Within optB86b-vdW, TiTa2W (C2) (remark: doubtful: it includes the strain energy of another functional's geometry) is found to have an enthalpy of mixing ΔH_mix from the Immm end members TiW3 and TiTa3 of -33.85 meV per atom.